We ran rev-vdW-DF2 on CHCHCHCCCHO on Mo(110) and found that its d<sub>min</sub>(C–Mo), adsorbate C to surface Mo is 2.10 Å, its d<sub>min</sub>(H–Mo), adsorbate H to surface Mo is 2.01 Å, its d<sub>min</sub>(O–Mo), adsorbate O to surface Mo is 2.16 Å, its C–H bond length in the adsorbate is 1.16 Å, its longest C-C bond length in the adsorbate is 1.44 Å and its C–O bond length in the adsorbate is 1.41 Å.